1. gas-phase dissociative electron attachment e⁻ + C5Me5 → C9H12⁻ (SMILES CC1=C(C)C(C)=C(C)[C]1) + CH3, parent molecule: pentamethylcyclopentadienyl radical: PBE0-D3(BJ)//ωB97X-D3(BJ) (remark: not checked against measurements) thermodynamic energy threshold E_thr at 0 K 3.17 eV
2. gas-phase DEA channel CF3OO + e⁻ → CF3 + O2⁻, parent molecule: trifluoromethylperoxyl radical: B2GP-PLYP-D3(BJ)//ωB97X-D3(BJ) (remark: not checked against measurements) thermodynamic energy threshold E_thr at 0 K 1.11 eV
3. the gas-phase ion-pair formation e⁻ + SiMe(SiH3) → SiMe⁺ + SiH3⁻ + e⁻: ωB97M-V//ωB97X-D3(BJ) (remark: not checked against measurements) thermodynamic energy threshold E_thr at 0 K 7.97 eV
4. gas-phase EI fragmentation SbI3 + e⁻ → [SbI2]⁺ + I + 2e⁻: B2GP-PLYP-D3(BJ)//ωB97X-D3(BJ) (remark: not checked against measurements) thermodynamic energy threshold E_thr at 0 K 9.80 eV
5. gas-phase EI fragmentation TaCl4(NH2) + e⁻ → [TaCl3(NH2)]⁺ + Cl + 2e⁻: r2SCAN-D4//ωB97X-D3(BJ) (remark: not checked against measurements) thermodynamic energy threshold E_thr at 0 K 10.64 eV
6. gas-phase dissociative electron attachment e⁻ + EtSH → C2H5⁻ + SH, parent molecule: ethanethiol: PBE0-D3(BJ)//ωB97X-D3(BJ) (remark: not checked against measurements) thermodynamic energy threshold E_thr at 0 K 3.45 eV
7. gas-phase ion-pair formation e⁻ + CoCl2(PMe3) → CoCl(PMe3)⁺ + Cl⁻ + e⁻: r2SCAN-D4//ωB97X-D3(BJ) (remark: not checked against measurements) thermodynamic energy threshold E_thr at 0 K 7.14 eV
8. gas-phase dissociative ionization e⁻ + ZnCl2(thf) → ZnCl2⁺ + THF + 2 e⁻, thf: tetrahydrofuran: ωB97M-V//ωB97X-D3(BJ) (remark: not checked against measurements) thermodynamic energy threshold E_thr at 0 K 12.53 eV
9. electron-induced gas-phase heterolysis of TeO2(OH)2 to TeO2(OH)⁺ and OH⁻ with rearrangement of the cation: r2SCAN-D4//ωB97X-D3(BJ) (remark: not checked against measurements) thermodynamic energy threshold E_thr at 0 K 10.37 eV
10. gas-phase dissociative electron attachment e⁻ + Zn(NHtBu)2 → Zn(NHtBu)⁻ + NHtBu: ωB97M-V//ωB97X-D3(BJ) (remark: not checked against measurements) thermodynamic energy threshold E_thr at 0 K 2.13 eV
11. dissociative attachment of a free electron to SrH2 (gas phase, products SrH⁻ and H): CCSD(T)//ωB97X-D3(BJ) (remark: not checked against measurements) thermodynamic energy threshold E_thr at 0 K 1.45 eV
12. the gas-phase dissociative ionization e⁻ + GaMe2(NiPr2) → GaMe(NiPr2) + CH3⁺ + 2 e⁻: r2SCAN-D4//ωB97X-D3(BJ) (remark: not checked against measurements) thermodynamic energy threshold E_thr at 0 K 13.16 eV
13. electron-induced cleavage of a free GeCl3(NCO) molecule into neutral GeCl3, the NCO⁺ fragment ion and 2 outgoing electrons: B2GP-PLYP-D3(BJ)//ωB97X-D3(BJ) (remark: not checked against measurements) thermodynamic energy threshold E_thr at 0 K 15.75 eV
14. GaF + F⁻ channel of DEA to gaseous GaF2: CCSD(T)//ωB97X-D3(BJ) (remark: not checked against measurements) thermodynamic energy threshold E_thr at 0 K -0.45 eV
15. gas-phase dissociative electron attachment e⁻ + Ni(acac) → Ni⁻ + acac, acac: acetylacetonato: ωB97M-V//ωB97X-D3(BJ) (remark: not checked against measurements) thermodynamic energy threshold E_thr at 0 K 2.98 eV
16. electron-impact fragmentation of Y(SiH3)3 gas into the positive ion Y(SiH3)2⁺ and the negative ion SiH3⁻: r2SCAN-D4//ωB97X-D3(BJ) (remark: not checked against measurements; a ground state's spin is unsure) thermodynamic energy threshold E_thr at 0 K 7.23 eV
17. the gas-phase dissociative electron attachment e⁻ + IF → I⁻ + F: ωB97M-V//ωB97X-D3(BJ) (remark: not checked against measurements) thermodynamic energy threshold E_thr at 0 K -0.27 eV
18. Cl⁻ + GeFCl2⁺ ion-pair channel of gas-phase GeFCl3 under electron impact: PBE0-D3(BJ)//ωB97X-D3(BJ) (remark: not checked against measurements) thermodynamic energy threshold E_thr at 0 K 9.20 eV
19. gas-phase dissociative electron attachment e⁻ + AsH2(OMe) → AsH2 + OCH3⁻: ωB97M-V//ωB97X-D3(BJ) (remark: not checked against measurements) thermodynamic energy threshold E_thr at 0 K 1.31 eV
20. gas-phase dissociative ionization e⁻ + ZnEt(NiPr2) → ZnEt + NiPr2⁺ (rearranged) + 2 e⁻: r2SCAN-D4//ωB97X-D3(BJ) (remark: not checked against measurements) thermodynamic energy threshold E_thr at 0 K 8.12 eV
21. the gas-phase dissociative electron attachment e⁻ + RuCp(dmpd) → Ru(dmpd) + Cp⁻, dmpd: 2,4-dimethylpentadienyl: B2GP-PLYP-D3(BJ)//ωB97X-D3(BJ) (remark: not checked against measurements) thermodynamic energy threshold E_thr at 0 K 3.90 eV
22. gas-phase dissociative ionization e⁻ + TiCpH3 → TiH3 + Cp⁺ + 2 e⁻: ωB97M-V//ωB97X-D3(BJ) (remark: not checked against measurements; unsure, as CCSD(T) disagrees) thermodynamic energy threshold E_thr at 0 K 12.12 eV
23. electron-attachment-induced CO loss from gas-phase FeH(CO)2 giving FeH(CO)⁻: PBE0-D3(BJ)//ωB97X-D3(BJ) (remark: not checked against measurements; a ground state's spin is unsure) thermodynamic energy threshold E_thr at 0 K -0.02 eV
24. gas-phase dissociative electron attachment e⁻ + GaMe2(NMe2) → GaMe2 + NMe2⁻: B2GP-PLYP-D3(BJ)//ωB97X-D3(BJ) (remark: not checked against measurements) thermodynamic energy threshold E_thr at 0 K 3.02 eV
25. gas-phase dissociative electron attachment e⁻ + MoCpCl → MoCp + Cl⁻: CCSD(T)//ωB97X-D3(BJ) (remark: not checked against measurements) thermodynamic energy threshold E_thr at 0 K 1.88 eV
26. gas-phase dissociative ionization e⁻ + SnMe3(SiH3) → SnMe2(SiH3) + CH3⁺ + 2 e⁻: B2GP-PLYP-D3(BJ)//ωB97X-D3(BJ) (remark: not checked against measurements) thermodynamic energy threshold E_thr at 0 K 12.61 eV
27. gas-phase dissociative electron attachment e⁻ + Te(NMe2)2 → Te(NMe2)⁻ + NMe2: ωB97M-V//ωB97X-D3(BJ) (remark: not checked against measurements) thermodynamic energy threshold E_thr at 0 K 0.12 eV
28. gas-phase dissociative electron attachment e⁻ + InMe(OSiMe3) → InMe⁻ + OSiMe3: ωB97M-V//ωB97X-D3(BJ) (remark: not checked against measurements) thermodynamic energy threshold E_thr at 0 K 2.54 eV
29. gas-phase dissociative ionization e⁻ + C2F5CH=CH2 → C2F5⁺ + C2H3 + 2 e⁻, parent molecule: 3,3,4,4,4-pentafluoro-1-butene: r2SCAN-D4//ωB97X-D3(BJ) thermodynamic energy threshold E_thr at 0 K 13.47 eV
30. the gas-phase ion-pair formation e⁻ + AsO(OH) → As(OH)⁺ + O⁻ + e⁻: B2GP-PLYP-D3(BJ)//ωB97X-D3(BJ) (remark: not checked against measurements) thermodynamic energy threshold E_thr at 0 K 12.59 eV
31. the gas-phase ion-pair formation e⁻ + GaClI → GaCl⁺ + I⁻ + e⁻: PBE0-D3(BJ)//ωB97X-D3(BJ) (remark: not checked against measurements) thermodynamic energy threshold E_thr at 0 K 7.88 eV
32. gas-phase EI fragmentation HNSi + e⁻ → [NH]⁺ + Si + 2e⁻, parent molecule: iminosilylene: ωB97M-V//ωB97X-D3(BJ) (remark: not checked against measurements; a ground state's spin is unsure) thermodynamic energy threshold E_thr at 0 K 20.04 eV